Computed values

According to scalar-relativistic r2SCAN, an isolated Al⁰–Rb⁰ atom pair (lowest electronic state found) has a highest occupied orbital energy (0.2 Å apart) of -4.77 eV, a highest occupied orbital energy (0.25 Å apart) of -4.49 eV, a highest occupied orbital energy (0.3 Å apart) of -4.76 eV, a highest occupied orbital energy (0.35 Å apart) of -4.38 eV, a highest occupied orbital energy (0.4 Å apart) of -3.47 eV and a highest occupied orbital energy (0.45 Å apart) of -2.87 eV. At the LAK on r2SCAN geometries level, a Zn atom (neighbours O at 1.93, 1.97, 2.05 and 2.11 Å; H at 1.73 Å; nearest metal In at 3.16 Å; 1.73 Å from the defect) at interstitial H (charge 0; as H on metal; nearest metals Zn at 1.7 Å, Zn at 2.7 Å, Zn at 2.8 Å, Ga at 2.9 Å and Zn at 3.0 Å) in amorphous InGaZnO4 (remark: a learned potential made the glass; this form is never the stable one in HSE06) shows a net s spin on the atom (in its PAW sphere) of -0.001 electrons, a net p spin on the atom (in its PAW sphere) of 0.006 electrons and a net d spin on the atom (in its PAW sphere) of 0.089 electrons. At the HISS level, self-trapped holes (a peroxide at charge +2) in amorphous In-Ga-Zn oxide (In:Ga:Zn = 2:3:1) (on atoms within a few Å of an O site at the top of the valence band, originally bonded to Ga at 1.79 Å, In at 2.06 Å) (remark: a learned potential made the glass; not checked against measurements, and a related check on crystals missed; a single hole may be bound too weakly; one site in one model; includes a lasting rearrangement of the glass) shows an effective correlation energy U of -1.06 eV. At the TASK on r2SCAN geometries level, Ge-substituted GaN (P63mc, N-site dopant fraction 6.25%, dopant concentration 2.7×10²¹ cm⁻³) (periodic array of neutral dopants, at the undoped r2SCAN lattice, no spin-orbit coupling) (remark: not checked against measurements; the valence band edge is ill-defined) shows a theoretical mean energy of the second-lowest majority-spin Ge p level in the gap (above the valence band edge) of 1.47 eV, a theoretical bottom of the second-lowest majority-spin Ge p level in the gap (above the valence band edge) of 1.13 eV, a theoretical top of the second-lowest majority-spin Ge p level in the gap (above the valence band edge) of 2.01 eV, a filling of the second-lowest majority-spin Ge p level in the gap of 80 % and a share on Ge of the second-lowest majority-spin Ge p level in the gap of 34 %. At the B3LYP-D4/C-PCM with no outer waters level, aqueous [Pb(NH2OH)(H2O)5]²⁺ (distorted pentagonal pyramidal, singlet, ligand bound by 1 O on N, protonated at amine N; ligand, in any protonation state: hydroxylamine) shows a highest harmonic wavenumber of 3842 cm-1. According to PBEsol (partly with r2SCAN force constants) + T-matrix and Boltzmann transport, a substitutional Nb impurity at the Ge site (Nb_Ge) in zinc-blende Ge0.5Si0.5 (ordered model, charge -1, 2 unpaired electrons, no free-carrier scattering, 1e20 defects/cm³) (remark: the same calculation in r2SCAN missed its lab check on dopants that give free carriers; leaves out scattering by the defect's spin or reorientation; from a small supercell, whose images affect the defect strongly; the real, disordered material conducts heat much less well) has a reduction of the lattice thermal conductivity at 300 K of 61 % and an added thermal resistivity at 300 K of 15 m K/kW. According to ωB97X-D3(BJ), the reaction of Zn(C2H5)2 with CH3OH to form Zn(C2H5)(CH3O) and C2H6 in the gas phase has a Zn-C distance (reacting bond in the first reactant) of 1.96 Å, a Zn-C Mayer bond order (reacting bond in the first reactant) of 0.97, a Hirshfeld charge on the Zn in the first reactant of 0.48 e, a H-O distance (reacting bond in the second reactant) of 0.96 Å and a H-O Mayer bond order (reacting bond in the second reactant) of 0.98. At the rev-vdW-DF2 on r2SCAN+rVV10 geometries level, one H2O molecule in hydrogenated amorphous SiCN with 39 atomic percent hydrogen (simulated as Si36N22C28H54) (at one cell's bottleneck, centred 2 Å from the nearest atom of the undisturbed glass, closest contact H to H 1.92 Å) (remark: not checked against measurements; the glass is a bond-switching model; for the intact gas, which may also react with the glass) shows a barrier to permeation (highest point of the easiest path through the glass, relative to the free gas) of -0.10 eV and a barrier to diffusion (highest point of the easiest path through the glass, relative to the lowest site) of 0.33 eV. At the RPBE on r2SCAN geometries level, Co on Ni's site in NiAl (space group Pm-3m) shows a magnetic moment of Co of 0.0 μB. At the LC-ωPBE-D3(BJ)/SMD//B3LYP-D4 level, Si–C bond cleavage in the SiC or SiCO cluster model Si(CH2SiH3)(OH)2-CH2SiH3 by OH⁻ in aqueous solution (3 further explicit waters, etchant at 1 mol/L, associative path) (remark: this method missed its lab check) shows a Gibbs energy of the reactant complex relative to the separated reactants (25 °C) of -6.2 kJ/mol, a Gibbs energy of the first transition state relative to the separated reactants (Si-O forms, 25 °C) of 64.3 kJ/mol, a Gibbs energy of the intermediate relative to the separated reactants (adduct, 25 °C) of 46.3 kJ/mol, a Gibbs energy of the second transition state relative to the separated reactants (Si-C breaks and H transfer, 25 °C) of 121.1 kJ/mol and a Gibbs energy of the product complex relative to the separated reactants (25 °C) of -79.9 kJ/mol. According to PBEsol ΔSCF on r2SCAN+rVV10 geometries, a C atom (bonded to H, O and C, and to N of the surface) of intact adsorbed MeCHO on amorphous Si3N4 with 4.3 NH2 and 4.3 NH per nm² (coverage 0.86 per nm²) (remark: its lab check passed, but had no case like this; one small patch, and a learned potential made the glass; the surface is metastable, as it has a lower form; at best metastable, as a reacted form is lower) has a core-level C 1s binding energy (from the vacuum level of the adsorbate-free surface, calibrated to one measured line) of 291.06 eV. At the r2SCAN with HSE06 band edges level, Ba on Ge's site in diamond-cubic Ge (space group Fd-3m) (remark: an unsure finite-size correction; not converged with the cell's size; a charge may not be stable; this method missed its lab check on levels) shows a zero phonon line (electron capture at charge 0) of 0.40 eV. According to one-shot HSE06 on r2SCAN+rVV10 orbitals and geometries, a vacuum-separated Hf0.5Zr0.5O2 (010) slab containing 6 cation layers and constructed from the monoclinic structure (space group P21/c) (Hf and Zr in alternate planes, with 1 HCl taken up on each face per 27 Å² cell) (remark: not checked against measurements; sensitive to the arrangement of H; the k-mesh can miss a band edge) has an ionisation energy (face with the higher vacuum level) of 8.69 eV, an ionisation energy (face with the lower vacuum level) of 8.65 eV, an electron affinity (face with the higher vacuum level) of 3.52 eV, an electron affinity (face with the lower vacuum level) of 3.48 eV and a theoretical band gap (counting any surface states) of 5.17 eV. According to PBEsol, rutile TiO2 with 1 Ti replaced by Zr in a supercell of 8 formula units ((001) film at 0% biaxial strain, space group C2/m) (remark: not checked against measurements) has a strain energy relative to the stress-free cell of 0.0 meV per formula unit and a mean in-plane stress (positive if tensile) of 0.0 GPa. At the B3LYP-D4/C-PCM level, the third transition state in the aqueous cleavage of the Si-N bond of Si(NH2)2F-NHSiH3 (a cluster model of silicon nitride) by H3PO4 with H3O⁺ (3 further explicit waters, etchant at 1 mol/L, its parts already together, associative path; at this point: Si-O forms) shows a Si-N distance (bond to the leaving group) of 1.712 Å, a magnitude of the imaginary frequency of 77 cm-1, a Si-O distance (forming bond) of 2.923 Å and an angle between the forming bond and the bond to the leaving group of 80 degrees. According to ωB97M-V//ωB97X-D3(BJ), gaseous Cu(dmap) (name: (1-dimethylamino-2-propoxo)copper) (remark: not checked against measurements) has an adiabatic ionization energy of 7.05 eV, a vertical electron affinity of 0.09 eV, an adiabatic electron affinity of 0.37 eV and an anion vertical detachment energy of 0.64 eV. At the ωB97M-V//PBE0-D3(BJ) level, the gas-phase reaction WO2I2 + H2 → WO2HI + HI (remark: not checked against measurements) shows an activation enthalpy at 298 K (one step, from separated reactants) of 145.7 kJ/mol, a Gibbs energy of activation at 298 K and 1 bar (one step, from separated reactants) of 179 kJ/mol, a Gibbs energy of activation at 500 K and 1 bar (one step, from separated reactants) of 203 kJ/mol and a Gibbs energy of activation at 700 K and 1 bar (one step, from separated reactants) of 228 kJ/mol. According to HSE06 on r2SCAN geometries, a Ga atom (bonded to 5 O at 1.87 to 2.06 Å) in amorphous Ga2O3 (defect-free, quenched sample 2) (remark: such values missed their lab check; a learned potential made the glass) has a quadrupole coupling C_Q of ⁷¹Ga of 10.2 MHz. According to LAK on r2SCAN geometries, hexagonal SiC (4H, P6₃mc) with 1.0×10²¹ In atoms/cm³ occupying 2.08% of the Si positions (periodic array of neutral dopants, site beside 4 C (hexagonal), at the undoped r2SCAN lattice, site symmetry 3m, no spin-orbit coupling) (remark: not checked against measurements; another form is close in energy, and other methods may prefer it) has a Fermi level below the valence band edge of 0.111 eV and a Fermi level below the conduction band edge of 3.053 eV. At the RPBE//rev-vdW-DF2 level, the reaction Mo(N(CH3)2)4* + H* → Mo(N(CH3)2)3* + HN(CH3)2* on Mo(111) (remark: this method puts whole depositions too far uphill) shows a reaction energy (each species adsorbed separately) of -3.09 eV. According to HSE06, a substitutional Ti impurity at the Ga site (Ti_Ga) in zinc-blende gallium(III) arsenide (in its lowest form at each charge) has an isotropic principal value of the elastic dipole (positive if it expands the crystal) (charge +1, Fermi level at the valence band top) of 2.4 eV. At the LDA level, Pca2₁ ZrO2 with 6.25% Ce on the cation sites ((111) film at -3% biaxial strain, one quasi-random Zr30Ce2O64 cell, lowest unconstrained path found for polarization reversal in 32 formula units) (remark: not checked against measurements; the path passes a structure below both polar states) shows a switching barrier of 2.1 meV per formula unit. According to HSE06 on r2SCAN+rVV10 geometries, a 180° domain wall of (100) orientation in HfO2 in its polar orthorhombic Pca2_1 structure (with the tetragonal pattern kept and the polar layers in register) (remark: not checked against measurements) has a wall energy of 218.3 mJ/m² and a barrier for the whole wall to move one step (with oxygen staying in its cation tetrahedron) of 119.6 mJ/m². According to detailed balance with unit sticking on optB88-vdW//rev-vdW-DF2, RuOF adsorbed on Ru(0001) (remark: the same calculation in rev-vdW-DF2 missed its lab check on binding energies) has a log10 of the desorption rate constant in s⁻¹ (200 °C) of -33.8, a log10 of the desorption rate constant in s⁻¹ (300 °C) of -24.9 and a log10 of the desorption rate constant in s⁻¹ (400 °C) of -18.6. At the r2SCAN ΔSCF on r2SCAN+rVV10 geometries level, a C atom (in C4H10Al; bonded to 3 H and C; one of 2 alike) of the adsorbed product of the step Si-H* + AlEt3 → Si-AlEt2* + C2H6 on H-covered Si(100)-p(2×1) with all dimers doubly occupied (one H per dimer Si) (coverage 0.85 per nm²) (remark: its lab check passed, but had no case like this; the product may have lower forms) shows a core-level C 1s binding energy (from the vacuum level of the adsorbate-free surface, calibrated to one measured line) of 289.49 eV. At the r2SCAN-D4//ωB97X-D3(BJ) level, the gas-phase dissociative ionization e⁻ + PHMe2 → PHMe + CH3⁺ + 2 e⁻ (remark: not checked against measurements) shows a thermochemical threshold energy at 0 K of 12.94 eV. According to scalar-relativistic Hartree-Fock, an isolated Na⁰–Te⁰ atom pair (lowest electronic state found, relative to the separate atoms) (remark: not checked against measurements) has an interaction energy (0.25 Å apart) of 6299.3 eV, an interaction energy (0.3 Å apart) of 4183.9 eV, an interaction energy (0.35 Å apart) of 2923.8 eV, an interaction energy (0.45 Å apart) of 1502.0 eV, an interaction energy (0.5 Å apart) of 1107.6 eV and an interaction energy (0.6 Å apart) of 643.2 eV. According to PBEsol on rescaled r2SCAN geometries, a free-standing [110] nanowire (d = 1.28 nm) of tantalum arsenide (TaAs) (space group I4_1md) (36 atoms per repeat, as Ta18As18) (remark: this method missed its lab check on elements' work functions; partly reconstructed from the ideal cut) has a work function of 4.49 eV. According to scalar-relativistic ωB97M-V, an isolated pair of neutral W and Os atoms (lowest electronic state found, head-on collision, by centre-of-mass energy) (remark: not checked against measurements; lacks spin-orbit coupling, which matters here) has a distance of closest approach (at 1 eV) of 1.726 Å, a distance of closest approach (at 3 eV) of 1.676 Å, a distance of closest approach (at 10 eV) of 1.565 Å, a distance of closest approach (at 30 eV) of 1.410 Å and a distance of closest approach (at 100 eV) of 1.195 Å. At the ωB97M-V//ωB97X-D3(BJ) level, the gas-phase DI process e⁻ + ScH2(OH) → 2e⁻ + ScH2⁺ + OH (remark: not checked against measurements; a ground state's spin is unsure) shows a thermochemical threshold energy at 0 K of 12.25 eV. According to r2SCAN-D4//ωB97X-D3(BJ), gaseous IrO (name: iridium monoxide) (remark: not checked against measurements; a ground state's spin is unsure) has a vertical ionization energy of 9.15 eV and an adiabatic ionization energy of 9.14 eV. At the PBEsol level, zinc and tantalum co-doped AlN, rocksalt phase, at 25% and 12.5% of the cation sites, respectively (stress-free, one quasi-random Al30Zn12Ta6N48 cell) (remark: the same calculation in r2SCAN+rVV10 missed its lab check) shows an energy relative to the wurtzite phase of 238.8 meV per formula unit.